DFT results

At the r2SCAN ΔSCF level, a Nb dopant on a Ga site in indium gallium zinc oxide (space group P2/m) (Ga and Zn ordered in rows, charge +2, atom: O with 1 Nb at 1.84 Å and 2 Zn at 2.04 Å, 1.8 Å from the defect) (remark: such values missed their lab check) shows an O 1s binding energy shift with respect to the corresponding site in the pristine bulk of 1.39 eV, an O 1s core-level binding energy shift relative to the average over O sites in the perfect crystal of 1.46 eV, an initial-state component of the oxygen 1s XPS chemical shift, referenced to the same crystallographic site in the defect-free host of 1.61 eV and a final-state contribution to the O 1s core-level shift relative to the same site in the perfect crystal of -0.22 eV.
According to r2SCAN ΔSCF on r2SCAN+rVV10 geometries, an O atom (in C3H9O3Si; bonded to C and Si; one of 2 alike) of the adsorbed product of the step O-H* + SiPh(OMe)3 → O-Si(OMe)3* + C6H6 on OH-terminated amorphous SiO2 (4.1 OH nm⁻²) (at a coverage of 0.69/nm²) (remark: not checked against measurements; one small patch, and a learned potential made the glass; the surface is metastable, as it has a lower form; the product may have lower forms) has a core-level O 1s binding-energy shift (relative to O bonded to C and Si in gaseous SiPh(OMe)3) of 0.36 eV, an initial-state part of the O 1s shift (relative to O bonded to C and Si in gaseous SiPh(OMe)3) of 0.77 eV and a final-state (screening) part of the O 1s shift (relative to O bonded to C and Si in gaseous SiPh(OMe)3) of -0.41 eV.
At the r2SCAN ΔSCF on HSE06 geometries level, an O atom (bonded to 1 H at 0.98 Å and 2 Si at 1.74 Å; bonded to the added H; 5.2 Å into the amorphous SiO2 from the interface) at interstitial H (charge +1; 5.1 Å into the amorphous SiO2 from the interface) in a stack of (111)Si/SiO2 structure (remark: atoms' shifts narrowly missed their lab check; one small model of the interface; a final state kept from drawing electrons into an empty level) shows an O 1s chemical shift relative to the same atom in the absence of the defect of 4.19 eV.
At the HSE06 ΔSCF on r2SCAN+rVV10 geometries level, an O atom (in C7H12HfNO; bonded to H and Hf, and to Hf of the surface) of the adsorbed product of the step O-Hf(C5H5)(NMe2)2* + H2O → O-Hf(C5H5)(NMe2)(OH)* + HNMe2 (earlier: HfCp(NMe2)3 binds at O-H and loses NMe2 as HNMe2) on hydroxylated m-HfO2(-111) with terminal and bridging OH coverages of 2.3 and 2.3 nm⁻² (at a coverage of 0.76/nm²) (remark: not checked against measurements; the product may have lower forms) shows an O 1s CLS relative to O coordinated to 2 H in an isolated H2O molecule of -2.59 eV.
At the r2SCAN ΔSCF level, an O atom (neighbours Zn at 1.93 Å (which has 3 O), Zn at 2.03 Å (4 O), In at 2.06 Å (4 O), Zn at 2.15 Å (4 O); 2.59 Å from the defect) at interstitial H (charge -1; as H on metal; nearest metals Zn at 1.7 Å, Zn at 1.7 Å, Zn at 1.8 Å, In at 2.9 Å and Zn at 3.3 Å) in a-InGaZnO (In:Ga:Zn = 5:1:6) (remark: not checked against measurements; a learned potential made the glass; usually not the lowest form at this charge; includes a lasting rearrangement of the glass; without the cell's charged background, about 0.2 eV higher per unit of positive charge) shows a core-electron binding energy shift ΔCEBE of O 1s from the O mean in the defect-free film of 0.22 eV.
At the LAK ΔSCF on r2SCAN geometries level, the O atom (of those within 4 Å) whose 1s level changes most at an O vacancy holding two H (charge 0) in Ga2O3 (amorphous) (remark: not checked against measurements; a learned potential made the glass) shows an avg. ΔBE(O 1s) (4 sites, vs. mean O BE of the defect-free film) of 0.13 eV, a shift in O 1s core-electron binding energy (ΔCEBE) from the O average of the film without defects, minimum of 4 sites of -0.58 eV, a highest O 1s core-level shift among 4 sites, relative to the mean O 1s binding energy of the defect-free film of 0.97 eV and an O 1s XPS BE shift variability between sites (1 SD, n = 4) of 0.66 eV.
According to r2SCAN ΔSCF on HSE06 geometries, an O atom (bonded to 1 H at 0.99 Å, 1 Ga at 1.88 Å and 1 In at 2.23 Å; bonded to the added H; 3.8 Å into the amorphous InGaZnO4 from the interface) at interstitial H (charge +1; 4.7 Å into the amorphous InGaZnO4 from the interface) in a stack of amorphous Al2O3/amorphous InGaZnO4 heterostructure (remark: atoms' shifts narrowly missed their lab check; one small model of the interface; includes a wider rearrangement of the stack; not converged with the cell's size) has an O 1s core-electron binding energy shift (ΔCEBE), zeroed at the interior average of the amorphous InGaZnO4 film without the defect of 1.84 eV.
At the HSE06 ΔSCF on r2SCAN geometries level, an O atom (neighbours Zn at 2.05 Å (which has 4 O), In at 2.11 Å (4 O), Zn at 2.14 Å (5 O), Zn at 2.14 Å (5 O); 2.36 Å from the defect) at an O vacancy holding one H (charge -1; as H on metal; the missing O was bonded to 3 In and 1 Zn; nearest metals In at 1.7 Å, In at 2.3 Å, In at 2.5 Å, In at 2.5 Å and Zn at 3.5 Å) in amorphous In-Zn oxide (In:Zn = 1:1) (remark: not checked against measurements; a learned potential made the glass; it may ionize in a larger cell; metals trap two of the electrons, and in HSE06 such forms are almost never as stable as charge +1; without the cell's charged background, about 0.2 eV higher per unit of positive charge) shows a core-electron binding energy shift ΔCEBE of O 1s from the O mean in the defect-free film of -1.53 eV.
At the PBEsol ΔSCF on HSE06 geometries level, an O atom (bonded to 4 Ga at 1.91 to 2.11 Å; 5.9 Å into the β-Ga2O3 from the interface) in a stack of β-Ga2O3(-201) capped with amorphous Al2O3 (remark: atoms' shifts narrowly missed their lab check; one small model of the interface; the glass has partly ordered) shows an O 1s XPS chemical shift from the mean line in the interior of the β-Ga2O3 layer of 0.04 eV, an initial-state part of the O 1s shift (relative to the mean line inside the β-Ga2O3) of 0.14 eV and a final-state (screening) part of the O 1s shift (relative to the mean line inside the β-Ga2O3) of -0.10 eV.
At the r2SCAN ΔSCF level, an O interstitial in magnesium monoxide (charge 0, atom: O with 1 O at 1.43 Å and 3 Mg at 1.92 Å, part of the defect) (remark: such values missed their lab check) shows an O 1s core-level shift relative to the perfect crystal of 1.90 eV, an initial-state O 1s binding-energy shift with respect to the pristine crystal of 1.62 eV and a final-state term of the O 1s CLS (referenced to the defect-free bulk) of 0.28 eV.
According to r2SCAN ΔSCF, interstitial H in HfZrO4 (space group Pc) (polar orthorhombic phase, Hf and Zr in alternate (001) planes, charge -1, atom: O with 2 Hf at 2.07 to 2.26 Å, 2 Zr at 2.13 to 2.49 Å and 2 O at 2.52 Å, 2.1 Å from the defect) (remark: such values missed their lab check) has an O 1s binding energy shift with respect to the corresponding site in the pristine bulk of -0.19 eV, an O 1s core-level binding energy shift relative to the average over O sites in the perfect crystal of -0.41 eV, an initial-state component of the oxygen 1s XPS chemical shift, referenced to the same crystallographic site in the defect-free host of -0.09 eV and a final-state contribution to the O 1s core-level shift relative to the same site in the perfect crystal of -0.10 eV.
At the HSE06 ΔSCF on r2SCAN geometries level, an O atom (of a hydroxyl; neighbours Zn at 1.91 Å (which has 5 O), In at 2.10 Å (5 O); H at 0.981 Å; 0.98 Å from the defect) at interstitial H (charge -1; as a hydroxyl; nearest metals Zn at 2.4 Å, In at 2.7 Å, Ga at 2.7 Å, Zn at 2.7 Å and In at 2.8 Å) in a-InGaZnO (In:Ga:Zn = 1:3:2) (remark: a learned potential made the glass; metals trap two of the electrons, and in HSE06 such forms are almost never as stable as charge +1; includes a lasting rearrangement of the glass; without the cell's charged background, about 0.2 eV higher per unit of positive charge) shows a core-electron binding energy shift ΔCEBE of O 1s from the O mean in the defect-free film of 0.04 eV.